hydroxylated (010) surface of β-Ga2O3 with terminal and bridging OH densities of 5.8 and 5.8 nm⁻², respectively, reaction O-H* + In(NMe2)3 → O-In(NMe2)2* + HNMe2 (first ligand exchange), 1.37 nm² supercell by rev-vdW-DF2//r2SCAN+rVV10 (remark: not checked against measurements) → reaction energy (from the separated reactants to the separated products) -1.45 eV, reaction energy (from the separated reactants to the separated products, at the best site found) -2.31 eV, reaction energy (from the separated reactants to the adsorbed products, before desorption) -1.64 eV, desorption energy of the gaseous product 0.19 eV
AgScP2S6 (monolayer, CuInP2S6-type), paraelectric phase, fully relaxed by DFT (PBEsol) (remark: not checked against measurements; it has no polar well) → energy relative to the polar form 0.0 meV per 10-atom cell
Si3H8* dissociation to SiH3SiHSiH3* and H* on the Ni/Si-terminated NiSi(111) surface at a preadsorbed CH2CHCH2 coverage of 1.7 nm⁻², supercell area of 1.16 nm² by RPBE//rev-vdW-DF2 (remark: not checked against measurements) → reaction energy (each species adsorbed separately) -1.22 eV
*Si3H8 → *SiH3SiH2 + *SiH3 on CoSi(100) (Co/Si-terminated, Si precoverage 13.7 nm⁻²), supercell area of 1.17 nm² by rev-vdW-DF2 (remark: not checked against measurements) → reaction energy (each species adsorbed separately) -1.22 eV
the aqueous cleavage of the Si-O bond of SiF3-OSi(OH)3 (a cluster model of SiO2) by acid hydrolysis with H3O⁺, 6 further explicit waters, etchant at 1 mol/L, associative path by PBE0-D3(BJ)/SMD//B3LYP-D4 (remark: this method missed its lab check; probably too high, as the hydronium must stay beside the bond) → Gibbs energy of the reactant complex relative to the separated reactants (25 °C) 20.0 kJ/mol, Gibbs energy of the first intermediate relative to the separated reactants (adduct, 25 °C) 15.7 kJ/mol, Gibbs energy of the second transition state relative to the separated reactants (H transfer, 25 °C) 41.6 kJ/mol, Gibbs energy of the second intermediate relative to the separated reactants (adduct, 25 °C) 41.3 kJ/mol, Gibbs energy of the third transition state relative to the separated reactants (Si-O breaks, 25 °C) 43.3 kJ/mol, Gibbs energy of the product complex relative to the separated reactants (25 °C) 33.3 kJ/mol
Ge(111), with one H on each top Ge atom, etch step (*Ge)SiI3 + H(g) → *Ge• + SiHI3(g) (H• breaking the last Si-Ge back bond, from the Si side), 1.25 nm² cell by r2SCAN+rVV10 (remark: its k-points omit Γ, so the gap may be too wide) → highest occupied level of the slab (before the step, relative to vacuum) -4.91 eV, lowest unoccupied level of the slab (before the step, relative to vacuum) -3.42 eV, highest occupied level of the slab (after the step, with any gaseous product gone, relative to vacuum) -4.71 eV
tetragonal P4mm PbZr0.5Ti0.5O3(001) slab between two Co-terminated CoAl(001) contacts held at the same potential, 16 cation planes thick, ending in (Zr,Ti)O2 below and PbO above, ordered alloy, CsCl-type CoAl strained to fit the film, abrupt single-domain model, polarized away from the top interface by r2SCAN+rVV10 (remark: the same calculation in HSE06 missed its lab check; sensitive to spin; a band edge is near the Fermi level in r2SCAN+rVV10, so carriers may spill into the film) → electron barrier (interface that the polarization points away from) 1.48 eV, electron barrier (interface that the polarization points toward) 0.15 eV, hole barrier (interface that the polarization points away from) 1.35 eV, hole barrier (interface that the polarization points toward) 2.68 eV
amorphous GeS2 network, one CH4 molecule, transition-state structure in one cell's limiting constriction, whose centre lies 2.28 Å from the nearest atom of the undistorted network, shortest contact 2.67 Å from guest H to host S by r2SCAN+rVV10 (remark: a learned potential made the glass; what the saddle joins is unconfirmed; the barrier is only a lower bound for its path; one of the path's saddles is unconfirmed, so the barrier may be too low) → Bader charge of the molecule -0.02 e, longest bond length in the molecule 1.092 Å, largest displacement of an atom of the glass 0.93 Å, strain energy of the glass 0.69 eV
W(110) bearing 0.5 ML O at threefold hollow sites in a (2×1) arrangement, band of the Si-O stretch of O bonded to Si and three W (mixed with the symmetric W-O stretch of O bonded to Si and three W; one mode per cell) at the reacting site after the step SiMe3(NMe2) → SiMe3* + NMe2*, 1.1 nm² surface cell by DFT (PBEsol) (remark: such values missed their lab check in r2SCAN+rVV10; the product may have lower forms) → harmonic wavenumber 707 cm-1
amorphous InGaZnO4 (cooled at 3 K/ps), O atom (bonded to 1 In, 1 Ga and 2 Zn; 3.52 Å from the defect) at interstitial H (charge -1; as a hydroxyl; nearest metals Ga at 2.4 Å, Zn at 2.4 Å, In at 2.5 Å, In at 2.8 Å and Ga at 3.3 Å) by HSE06 on r2SCAN geometries (remark: such values missed their lab check; a learned potential made the glass; it may ionize in a larger cell; metals trap two of the electrons, and in HSE06 such forms are almost never as stable as charge +1; includes a lasting rearrangement of the glass) → quadrupole coupling C_Q of ¹⁷O -3.10 MHz
gaseous MnCp(CO)(N2), name: carbonyl(cyclopentadienyl)(dinitrogen)manganese by G0W0@ωB97X-D3(BJ)//ωB97X-D3(BJ) (remark: not checked against measurements; a ground state's spin is unsure) → binding energy of occupied level 1 (counted from the highest, with levels of like energy grouped) 6.6 eV, binding energy of occupied level 2 (counted from the highest, with levels of like energy grouped) 6.9 eV, binding energy of occupied level 3 (counted from the highest, with levels of like energy grouped) 7.2 eV, binding energy of occupied level 4 (counted from the highest, with levels of like energy grouped) 7.9 eV, binding energy of occupied level 5 (counted from the highest, with levels of like energy grouped) 8.1 eV, binding energy of occupied level 6 (counted from the highest, with levels of like energy grouped) 8.4 eV
amorphous In-Ga oxide (In:Ga = 3:1), O atom (bonded to 3 In and 1 Ga; to 2 In and 2 Ga without the defect; 2.82 Å from the defect) at interstitial H (charge -1; as a hydroxyl; nearest metals Ga at 2.3 Å, In at 2.6 Å, In at 2.8 Å, Ga at 3.0 Å and In at 3.3 Å) by r2SCAN meta-GGA (remark: such values missed their lab check; a learned potential made the glass; the structure isn't a minimum in HSE06; it may ionize in a larger cell; metals trap two of the electrons, and in HSE06 such forms are almost never as stable as charge +1; includes a lasting rearrangement of the glass) → quadrupole coupling C_Q of ¹⁷O -3.46 MHz, field-gradient asymmetry η 0.27
a shorted capacitor of tetragonal (P4mm) KNbO3 (001) between NbO2-ended SrNbO3(001) electrodes, 17 cation planes thick, ending in KO, cubic perovskite SrNbO3 strained to fit the film, started as one domain, polarity named as it started by TASK on r2SCAN+rVV10 geometries (remark: the same calculation in HSE06 missed its lab check; the film split into two opposed domains, so its polarization and field are only means; sensitive to the k-mesh; carriers spilled into the film in r2SCAN+rVV10, so barriers and fields reflect a pinned band edge, not the interface; rough, as the potential in the film isn't linear) → electron barrier (interface that the polarization points away from) -0.44 eV, electron barrier (interface that the polarization points toward) -0.42 eV, hole barrier (interface that the polarization points away from) 2.84 eV, hole barrier (interface that the polarization points toward) 2.83 eV
(0001) face of hexagonal-phase La2O3 after hydroxylation, with OH at an areal density of 10.0 nm⁻², Zn atom (in C2H5Zn; bonded to C, and to 3 O of the surface) of the adsorbed product of the step O-H* + ZnEt2 → O-ZnEt* + C2H6, 0.83 nm⁻² coverage by PBEsol ΔSCF on r2SCAN+rVV10 geometries (remark: not checked against measurements; one of several forms of this termination; the surface is metastable, as it has a lower form; the product may have lower forms; a little less sure, as it converged slowly) → core-level Zn 2p3/2 binding-energy shift (relative to Zn bonded to 2 C in gaseous ZnEt2) -3.54 eV
α-cristobalite SiO2(101) with 4.9 F per nm², N atom (bonded to 2 C and Sn, and to Si of the surface) of intact adsorbed Sn(NMe2)4, coverage 0.61 per nm² by r2SCAN+rVV10 → shortest bond length N-C 1.48 Å, longest bond length N-C 1.49 Å, bond length N-Sn 2.16 Å, bond length N-Si (to the surface) 1.99 Å, height above the adsorbate-free surface's top heavy atom 0.6 Å
a shorted capacitor of wurtzite Al0.67Sc0.33N (0001) on Mo(110) and under Ru(0001), 8 cation planes thick, ordered alloy with zigzag chains of the rarer cation, bcc Mo and hcp Ru strained to fit the film, abrupt single-domain model, polarized toward the top interface, at the interface that the polarization points away from by r2SCAN+rVV10 (remark: not checked against measurements) → areal density of contacts from the film's Sc to the electrode's Mo 15.7 per nm², shortest length of contacts from the film's Sc to the electrode's Mo 2.75 Å, mean length of contacts from the film's Sc to the electrode's Mo 3.28 Å
InMe3 adsorbed on AlN(0001), with three F for every four top Al atoms, molecular adsorbate, areal density 1.00 nm⁻² by HSE06-D3//r2SCAN+rVV10 (remark: not checked against measurements; partly dissociated, with a bond stretched by over 18%; the slab has an unscreened polarization field; at best metastable, as a reacted form is lower in r2SCAN+rVV10; a bond of the surface opens) → adsorption energy (negative if bound) -2.71 eV
shorted capacitor of polar (Pca21) Hf0.5Zr0.5O2 (001) on Ti-ended TiN(111) and under Au(111), 8 cation planes thick, ordered alloy, rock-salt TiN and fcc Au strained to fit the film, abrupt single-domain model, polarization counted from cubic fluorite by PBEsol on r2SCAN+rVV10 geometries (remark: not checked against measurements; an electrode reconstructed; such voltages were far off in lab checks, mostly with the wrong sign) → built-in voltage (top electron barrier minus bottom, at zero displacement field) 1.93 V
polar orthorhombic HfO2 in Pca2_1, No. 29, Si_Hf-Zr_Hf complex, charge +1, spin 1/2, about C1 symmetry, nucleus: Si with 6 O at 1.78 to 1.87 Å, part of the defect, 1.78 Å from the atom with the most spin by HSE06 hybrid DFT (remark: the electron may be partly the host's own) → net spin on the atom (in its Voronoi cell) -0.013 electrons, net s spin on the atom (in its PAW sphere) -0.004 electrons, net p spin on the atom (in its PAW sphere) -0.008 electrons, net d spin on the atom (in its PAW sphere) -0.003 electrons
GaSb in F-43m, No. 216, tensile loading in the [100] direction, uniaxial stress state by HSE06 on r2SCAN geometries (remark: the same calculation in r2SCAN missed its lab check; a rough estimate, from a coarse k-mesh) → ideal tensile strength (estimated at r2SCAN's peak strain) 14.6 GPa
NbSi2 in P6_222, No. 180, unsupported (0001) film with a thickness of 1.1 nm, made, 5-layer slab at 300 K, current in the [11-20] direction, from site projections within atomic spheres by r2SCAN meta-GGA → share of the ballistic conductance (layer 1 from the top, Nb/Si) 27.6 %, share of the ballistic conductance (layer 2 from the top, Nb/Si) 15.5 %, share of the ballistic conductance (layer 3 from the top, Nb/Si) 11.8 %, share of the ballistic conductance (layer 4 from the top, Nb/Si) 15.1 %, share of the ballistic conductance (layer 5 from the top, Nb/Si) 30.1 %
ordered Hf0.5Zr0.5O2 in Pc, No. 7, Si_Hf-Ta_Hf complex, polar orthorhombic phase, Hf and Zr in alternate (001) planes, charge 0, spin 1/2, about C1 symmetry, nucleus: O with 1 Ta at 2.06 Å, 1 Hf at 2.12 Å and 1 Zr at 2.13 Å, 2.06 Å from the atom with the most spin by DD-PBE0 on HSE06 geometries (remark: this charge is never the stable one) → isotropic ¹⁷O hyperfine coupling a 4.00 MHz, axial ¹⁷O hyperfine coupling b (A∥ = a + 2b) -3.04 MHz, quadrupole coupling eQVzz/h of ¹⁷O 2.16 MHz, net spin on the atom (in its Voronoi cell) 0.040 electrons
AuAl2 in Fm-3m, No. 225, unsupported (110) film with a thickness of 1.06 nm, made, 5-layer slab at 300 K, current in the [1-10] direction by RPBE on rescaled r2SCAN geometries (remark: not checked against measurements) → ballistic conductance per width (Fermi level shifted by -0.2 eV) 10.1 G₀/nm, ballistic conductance per width (Fermi level shifted by -0.1 eV) 9.97 G₀/nm, ballistic conductance per width (Fermi level shifted by +0.1 eV) 8.47 G₀/nm, ballistic conductance per width (Fermi level shifted by +0.2 eV) 8.06 G₀/nm
bulk SiGe (F-43m) in which 3.12% of the germanium sites are occupied by cadmium (impurity density 7.3×10²⁰ cm⁻³), chemically ordered alloy, periodic neutral impurities, r2SCAN lattice of the undoped host, spin-orbit coupling neglected by TASK on r2SCAN geometries (remark: not checked against measurements) → shift on doping of the lowest level into which the valence band edge splits -0.609 eV, spectral weight of the lowest level into which the valence band edge splits 26 %, shift on doping of the second-lowest level into which the valence band edge splits 0.388 eV, spectral weight of the second-lowest level into which the valence band edge splits 72 %